First-principles data

With RPBE on r²SCAN geometries, we obtain for $\mathrm{Li_{Si}}$ in orthorhombic zirconium disilicide (space group Cmcm, No. 63) (the lowest of the inequivalent sites) (remark: not checked against measurements) a solution energy of Li relative to bulk Li and bulk Si of 0.32 eV.

Calculations on interstitial Re in Ti2AlN (space group P63/mmc) with optB86b-vdW on r²SCAN geometries (remark: not checked against measurements) yield a heat of solution of Re from bulk rhenium of 2.73 eV.